Simulation summary

| Compound | Symmetry | Method | Remark | Magnetization M [μB/atom] | experiment |
|---|---|---|---|---|---|
| orthorhombic OsCrO4 | #18 | r²SCAN | - | 0.0 | - |
| tetragonal Fe5Si3 | #140 | GGA-PBEsol | - | 0.0 | Fe5Si3 (D8_8 (Mn5Si3 type), P63/mcm): saturation moment per atom 0.606 μB (0 K) |
| Rb2CaMn4P4 | I4/mmm | r2SCAN+rVV10 | - | 0.0 | - |
| monoclinic AlPtBiSe4 | #11 | r2SCAN+rVV10 | - | 0.0 | - |
| orthorhombic Mg5Si | #63 | r²SCAN | - | 0.0 | - |
| rhombohedral ScSbSe2 | #166 | r2SCAN+rVV10 | - | 0.0 | - |
| Zr3Se5 | Cc | r2SCAN+rVV10 | - | 0.0 | - |
| tetragonal Zn2NiMnGe2 | #115 | r²SCAN | - | 0.0 | - |
| orthorhombic Zr3ScN5 | #55 | r²SCAN | - | 0.0 | - |
| CrRu2Rh2 | R-3m | r²SCAN | - | 0.0 | - |
| hexagonal ScAg3O3 | #194 | r²SCAN | - | 0.0 | - |
| trigonal AlTiAs2 | #156 | r2SCAN+rVV10 | the magnetic order is undecided | 0.0 | - |